At the HSE06 band edges on the r²SCAN+rVV10 line-up level, an m-phase (P21/c) HfO2(001) capacitor with Pt(110) top and bottom electrodes shorted together (d = 8 cation planes, strain-clamped to the polar phase, the 2-fold a axis along the polar phase's long axis, fcc Pt coherently strained to it, sharp single-domain model) (remark: this method missed its lab check; the electrode is strained by up to 6.2%; an electrode reconstructed) shows a (φ_n,top + φ_n,bottom)/2 of 2.64 eV and a hole Schottky barrier φ_p (top and bottom interface average) of 3.10 eV.

According to TASK on r²SCAN+rVV10 geometries, a (001)-oriented ferroelectric Hf0.5Zr0.5O2 film (Pca2_1) sandwiched between short-circuited HfN(001) electrodes (single-domain ordered-alloy slab with 8 cation planes, rock-salt-structured HfN strained to match it, abrupt contacts, P = 0 for cubic fluorite) (remark: the same calculation in HSE06 missed its lab check; the film became distorted at an interface) has an E_C − E_F at the interface that the polarisation points away from of 2.20 eV, an electron barrier height for polarization directed toward the interface of 1.14 eV, a depth of the valence-band maximum below the electrode Fermi level (P away from the interface) of 3.13 eV and a hole Schottky barrier height with polarization pointing toward the interface of 4.19 eV.

According to HSE06 band edges on the r²SCAN+rVV10 line-up, a shorted capacitor of polar (Pca21) Hf0.5Zr0.5O2 (001) between Ta-ended TaN(111) electrodes (8 cation planes thick, ordered alloy, rock-salt TaN strained to fit the film, abrupt single-domain model, polarization counted from cubic fluorite, with 1 O removed for each outermost cation at its top interface, polarized away from the top interface) (remark: this method missed its lab check) has an E_C − E_F at the interface that the polarisation points away from of 1.95 eV, an electron barrier height for polarization directed toward the interface of 2.27 eV, a depth of the valence-band maximum below the electrode Fermi level (P away from the interface) of 3.83 eV and a hole Schottky barrier height with polarization pointing toward the interface of 3.50 eV.

According to PBEsol on r²SCAN+rVV10 geometries, a shorted capacitor of wurtzite Al0.67Sc0.33N (0001) on Pt(111) and under Ti(0001) (8 cation planes thick, ordered alloy with zigzag chains of the rarer cation, fcc Pt and hcp Ti strained to fit the film, single domain, polarized toward the top interface) (remark: the same calculation in HSE06 missed its lab check; an electrode reconstructed; an interface reacted) has an E_C − E_F at the interface that the polarisation points away from of 1.21 eV, an electron barrier height for polarization directed toward the interface of 0.61 eV, a depth of the valence-band maximum below the electrode Fermi level (P away from the interface) of 1.28 eV and a hole Schottky barrier height with polarization pointing toward the interface of 1.88 eV.

According to PBEsol with a finer k-mesh on r²SCAN+rVV10 geometries, a shorted capacitor of polar (Pca21) HfO2 (111) between Au(111) electrodes (6 cation planes thick, fcc Au strained to fit the film, abrupt single-domain model, polarization counted from cubic fluorite) (remark: the same calculation in HSE06 missed its lab check; the electrode is strained by up to 7.7%; an electrode reconstructed) has an E_C − E_F at the interface that the polarisation points away from of 2.32 eV, an electron barrier height for polarization directed toward the interface of 1.80 eV, a depth of the valence-band maximum below the electrode Fermi level (P away from the interface) of 2.05 eV and a hole Schottky barrier height with polarization pointing toward the interface of 2.56 eV.

According to PBEsol on r²SCAN+rVV10 geometries, a hexagonal wurtzite Al0.67Sc0.33N(0001) slab between the Ti-terminated (111) surfaces of two TiN electrodes shorted together (8 cation planes thick, ordered alloy with zigzag chains of the rarer cation, rock-salt TiN strained to fit the film, single domain, with Ga in place of all the outermost cations at its top interface, polarized away from the top interface) (remark: the same calculation in HSE06 missed its lab check; the electrode is strained by up to 5.6%; an interface reacted; carriers spilled into the film in r2SCAN+rVV10, so barriers and fields reflect a pinned band edge, not the interface) has an E_C − E_F at the interface that the polarisation points away from of -0.75 eV, an electron barrier height for polarization directed toward the interface of 1.63 eV, a depth of the valence-band maximum below the electrode Fermi level (P away from the interface) of 3.86 eV and a hole Schottky barrier height with polarization pointing toward the interface of 1.48 eV.

At the r²SCAN+rVV10 level, a shorted capacitor of polar (Pca21) Hf0.5Zr0.5O2 (001) between Ti-ended TiN(111) electrodes (8 cation planes thick, ordered alloy, rock-salt TiN strained to fit the film, abrupt single-domain model, polarization counted from cubic fluorite, with 1 O added for each outermost cation at its top interface, polarized away from the top interface) (remark: the same calculation in HSE06 missed its lab check; the film became distorted at an interface) shows an electron barrier height for polarization directed toward the interface of 0.37 eV.

At the HSE06 band edges on the r²SCAN+rVV10 line-up level, a polar Pca2_1 HfO2(001) slab between the Ti faces of two TiN(111) electrodes shorted together (8 cation planes thick, rock-salt TiN strained to fit the film, abrupt single-domain model, polarization counted from cubic fluorite, with 1/2 O added for each outermost cation at its top interface, polarized toward the top interface) (remark: this method missed its lab check) shows an E_C − E_F at the interface that the polarisation points away from of 1.51 eV, an electron barrier height for polarization directed toward the interface of 1.29 eV, a depth of the valence-band maximum below the electrode Fermi level (P away from the interface) of 4.62 eV and a hole Schottky barrier height with polarization pointing toward the interface of 4.83 eV.

According to r²SCAN+rVV10, an MFM capacitor of P4mm-phase PbZr0.5Ti0.5O3 (001) with its O-terminated IrO2(101) top and bottom electrodes shorted (11 cation planes thick, ending in PbO, ordered alloy, rutile IrO2 strained to fit the film, single domain) (remark: the same calculation in HSE06 missed its lab check; the electrode is strained by up to 5.9%; an interface reacted) has an E_C − E_F at the interface that the polarisation points away from of 1.75 eV, an electron barrier height for polarization directed toward the interface of 1.28 eV, a depth of the valence-band maximum below the electrode Fermi level (P away from the interface) of 1.06 eV and a hole Schottky barrier height with polarization pointing toward the interface of 1.53 eV.

At the PBEsol on r²SCAN+rVV10 geometries level, a shorted capacitor of polar (Pca21) Hf0.5Zr0.5O2 (001) between Zr-ended ZrB2(0001) electrodes (8 cation planes thick, ordered alloy, AlB2-type ZrB2 strained to fit the film, abrupt single-domain model, polarization counted from cubic fluorite) (remark: the same calculation in HSE06 missed its lab check; the film became distorted at an interface) shows an E_C − E_F at the interface that the polarisation points away from of 0.88 eV and an electron barrier height for polarization directed toward the interface of 0.24 eV.

According to PBEsol on r²SCAN+rVV10 geometries, a shorted capacitor of polar (Pca21) Hf0.5Zr0.5O2 (001) between O-ended RuO2(100) electrodes (8 cation planes thick, ordered alloy, rutile RuO2 strained to fit the film, abrupt single-domain model, polarization counted from cubic fluorite, with 1/2 O removed and 1/2 N added for each outermost cation at its top interface, polarized toward the top interface) (remark: the same calculation in HSE06 missed its lab check; an electrode reconstructed; the film became distorted at an interface) has an E_C − E_F at the interface that the polarisation points away from of 3.31 eV, an electron barrier height for polarization directed toward the interface of 1.63 eV, a depth of the valence-band maximum below the electrode Fermi level (P away from the interface) of 0.72 eV and a hole Schottky barrier height with polarization pointing toward the interface of 2.40 eV.

At the TASK on r²SCAN+rVV10 geometries level, a shorted capacitor of wurtzite Al0.67Sc0.33N (0001) between Mo(110) electrodes (8 cation planes thick, ordered alloy with zigzag chains of the rarer cation, bcc Mo strained to fit the film, single domain, with Si in place of all the outermost cations at its top interface, polarized away from the top interface) (remark: the same calculation in HSE06 missed its lab check; an interface reacted) shows an E_C − E_F at the interface that the polarisation points away from of 1.23 eV, an electron barrier height for polarization directed toward the interface of 1.72 eV, a depth of the valence-band maximum below the electrode Fermi level (P away from the interface) of 2.59 eV and a hole Schottky barrier height with polarization pointing toward the interface of 2.10 eV.

According to PBEsol with a finer k-mesh on r²SCAN+rVV10 geometries, tetragonal (P4mm) PbTiO3(001) sandwiched between SrO-terminated SrRuO3(001) electrodes under short-circuit conditions (17 cation planes thick, ending in TiO2, cubic perovskite SrRuO3 strained to fit the film, abrupt single-domain model, with Nb in place of all the outermost cations at its top interface, polarized away from the top interface, reached by spontaneous reversal from the opposite polarity) (remark: the same calculation in HSE06 missed its lab check; sensitive to the k-mesh; carriers spilled into the film in r2SCAN+rVV10, so barriers and fields reflect a pinned band edge, not the interface; electrons in the film probably pin an interface's barrier) has an E_C − E_F at the interface that the polarisation points away from of 0.38 eV, an electron barrier height for polarization directed toward the interface of -0.30 eV, a depth of the valence-band maximum below the electrode Fermi level (P away from the interface) of 1.28 eV and a hole Schottky barrier height with polarization pointing toward the interface of 1.96 eV.

According to PBEsol with a finer k-mesh on r²SCAN+rVV10 geometries, FE PbTiO3 (tetragonal, P4mm, (001) orientation) contacted on both sides by VN(001) electrodes shorted together (16 cation planes thick, ending in TiO2 below and PbO above, rock-salt VN strained to fit the film, abrupt single-domain model, polarized away from the top interface) (remark: the same calculation in HSE06 missed its lab check; the electrode is strained by up to 5.3%; sensitive to the k-mesh; carriers spilled into the film in r2SCAN+rVV10, so barriers and fields reflect a pinned band edge, not the interface) has an E_C − E_F at the interface that the polarisation points away from of -0.13 eV, an electron barrier height for polarization directed toward the interface of -0.31 eV, a depth of the valence-band maximum below the electrode Fermi level (P away from the interface) of 1.79 eV and a hole Schottky barrier height with polarization pointing toward the interface of 1.98 eV.

According to HSE06 band edges on the r²SCAN+rVV10 line-up, a (001)-oriented ferroelectric Hf0.5Zr0.5O2 film (Pca2_1) sandwiched between short-circuited TaC(001) electrodes (single-domain ordered-alloy slab with 8 cation planes, rock-salt-structured TaC strained to match it, abrupt contacts, P = 0 for cubic fluorite) (remark: this method missed its lab check; the electrode is strained by up to 5.3%) has an E_C − E_F at the interface that the polarisation points away from of 3.26 eV, an electron barrier height for polarization directed toward the interface of 1.72 eV, a depth of the valence-band maximum below the electrode Fermi level (P away from the interface) of 2.53 eV and a hole Schottky barrier height with polarization pointing toward the interface of 4.07 eV.

At the RPBE on r²SCAN+rVV10 geometries level, a Pca2_1 Hf0.5Zr0.5O2(111) ferroelectric capacitor with Pt(111) electrodes under short-circuit boundary conditions (6 cation planes thick, ordered alloy, fcc Pt strained to fit the film, abrupt single-domain model, polarization counted from cubic fluorite, with 1/2 O added and 1/2 H added for each outermost cation at its top interface, polarized away from the top interface) (remark: the same calculation in HSE06 missed its lab check; an electrode reconstructed) shows an E_C − E_F at the interface that the polarisation points away from of 2.65 eV, an electron barrier height for polarization directed toward the interface of 2.14 eV, a depth of the valence-band maximum below the electrode Fermi level (P away from the interface) of 1.48 eV and a hole Schottky barrier height with polarization pointing toward the interface of 1.99 eV.

At the r²SCAN+rVV10 level, a shorted capacitor of tetragonal (P4mm) PbTiO3 (001) between Pt(001) electrodes (17 cation planes thick, ending in TiO2, fcc Pt strained to fit the film, abrupt single-domain model, with Al in place of all the outermost cations at its top interface, polarized toward the top interface, reached by spontaneous reversal from the opposite polarity) (remark: the same calculation in HSE06 missed its lab check; carriers spilled into the film in r2SCAN+rVV10, so barriers and fields reflect a pinned band edge, not the interface) shows an E_C − E_F at the interface that the polarisation points away from of 0.69 eV, an electron barrier height for polarization directed toward the interface of -0.09 eV, a depth of the valence-band maximum below the electrode Fermi level (P away from the interface) of 1.31 eV and a hole Schottky barrier height with polarization pointing toward the interface of 2.09 eV.

According to HSE06 band edges on the r²SCAN+rVV10 line-up, a shorted capacitor of wurtzite Al0.67Sc0.33N (0001) between Pt(111) electrodes (8 cation planes thick, ordered alloy with zigzag chains of the rarer cation, fcc Pt strained to fit the film, single domain, with 1/3 O added for each outermost cation at its top interface, polarized away from the top interface) (remark: this method missed its lab check; an interface reacted) has an E_C − E_F at the interface that the polarisation points away from of 1.85 eV, an electron barrier height for polarization directed toward the interface of 2.57 eV, a depth of the valence-band maximum below the electrode Fermi level (P away from the interface) of 2.48 eV and a hole Schottky barrier height with polarization pointing toward the interface of 1.76 eV.

At the r²SCAN+rVV10 level, (0001)-oriented wurtzite Zn0.67Mg0.33O between shorted (111)-oriented palladium electrodes (sharp-interface monodomain model, 8 cation planes, ordered supercell with zigzag minority-cation chains, Pd (fcc, Fm-3m) strained to the film's in-plane cell) (remark: the same calculation in HSE06 missed its lab check; sensitive to spin) shows an E_C − E_F at the interface that the polarisation points away from of 0.69 eV, an electron barrier height for polarization directed toward the interface of 0.85 eV, a depth of the valence-band maximum below the electrode Fermi level (P away from the interface) of 1.45 eV and a hole Schottky barrier height with polarization pointing toward the interface of 1.30 eV.

At the HSE06 band edges on the r²SCAN+rVV10 line-up level, a shorted BaTiO3-based FeCAP (P4mm phase, (001) orientation) with Cr(001) electrodes (16 cation planes thick, ending in TiO2 below and BaO above, bcc Cr strained to fit the film, abrupt single-domain model, polarized away from the top interface, reached by spontaneous reversal from the opposite polarity) (remark: this method missed its lab check; carriers spilled into the film in r2SCAN+rVV10, so barriers and fields reflect a pinned band edge, not the interface; electrons in the film probably pin an interface's barrier) shows an E_C − E_F at the interface that the polarisation points away from of -0.10 eV, an electron barrier height for polarization directed toward the interface of 0.42 eV, a depth of the valence-band maximum below the electrode Fermi level (P away from the interface) of 3.44 eV and a hole Schottky barrier height with polarization pointing toward the interface of 2.92 eV.

According to LDA on r²SCAN+rVV10 geometries, a shorted MIM capacitor with Ru(0001) electrodes and a tetragonal (P42/nmc) Hf0.5Zr0.5O2(100) dielectric (8 cation planes thick, ordered alloy, clamped to the polar phase's lattice, pseudocubic indices, fourfold axis in the plane along the polar phase's long axis, hcp Ru strained to fit the film, abrupt single-domain model) (remark: the same calculation in HSE06 missed its lab check; the electrode is strained by up to 5.9%) has a (φ_n,top + φ_n,bottom)/2 of 1.53 eV and a hole Schottky barrier φ_p (top and bottom interface average) of 2.67 eV.

According to LDA on r²SCAN+rVV10 geometries, a shorted capacitor of tetragonal (P4mm) KNbO3 (001) between Au(001) electrodes (16 cation planes thick, ending in NbO2 below and KO above, fcc Au strained to fit the film, abrupt single-domain model, polarized toward the top interface) (remark: the same calculation in HSE06 missed its lab check; sensitive to the k-mesh; a band edge is near the Fermi level in r2SCAN+rVV10, so carriers may spill into the film) has an E_C − E_F at the interface that the polarisation points away from of 0.00 eV, an electron barrier height for polarization directed toward the interface of 1.04 eV, a depth of the valence-band maximum below the electrode Fermi level (P away from the interface) of 1.53 eV and a hole Schottky barrier height with polarization pointing toward the interface of 0.49 eV.

At the r²SCAN+rVV10 level, a hexagonal wurtzite AlN(0001) slab between the Ti-terminated (111) surfaces of two TiN electrodes shorted together (8 cation planes thick, rock-salt TiN strained to fit the film, abrupt single-domain model, with 1/3 N added for each outermost cation at its top interface, polarized toward the top interface) (remark: the same calculation in HSE06 missed its lab check) shows an E_C − E_F at the interface that the polarisation points away from of 2.11 eV, an electron barrier height for polarization directed toward the interface of 3.01 eV, a depth of the valence-band maximum below the electrode Fermi level (P away from the interface) of 2.84 eV and a hole Schottky barrier height with polarization pointing toward the interface of 1.94 eV.

According to RPBE on r²SCAN+rVV10 geometries, a shorted capacitor of polar (Pca21) Hf0.5Zr0.5O2 (001) between RuAl(110) electrodes (8 cation planes thick, ordered alloy, CsCl-type RuAl strained to fit the film, abrupt single-domain model, polarization counted from cubic fluorite, with 1/2 O added and 1/2 H added for each outermost cation at its top interface, polarized toward the top interface) (remark: the same calculation in HSE06 missed its lab check) has an E_C − E_F at the interface that the polarisation points away from of 1.44 eV, an electron barrier height for polarization directed toward the interface of 1.69 eV, a depth of the valence-band maximum below the electrode Fermi level (P away from the interface) of 2.71 eV and a hole Schottky barrier height with polarization pointing toward the interface of 2.46 eV.

At the PBEsol with a finer k-mesh on r²SCAN+rVV10 geometries level, a shorted capacitor of wurtzite Zn0.67Mg0.33O (0001) between Rh-ended RhAl(001) electrodes (8 cation planes thick, ordered alloy with zigzag chains of the rarer cation, CsCl-type RhAl strained to fit the film, abrupt single-domain model) (remark: the same calculation in HSE06 missed its lab check; the electrode is strained by up to 5.8%; a band edge may be pinned at the Fermi level) shows an E_C − E_F at the interface that the polarisation points away from of -0.02 eV, an electron barrier height for polarization directed toward the interface of 0.26 eV, a depth of the valence-band maximum below the electrode Fermi level (P away from the interface) of 1.64 eV and a hole Schottky barrier height with polarization pointing toward the interface of 1.36 eV.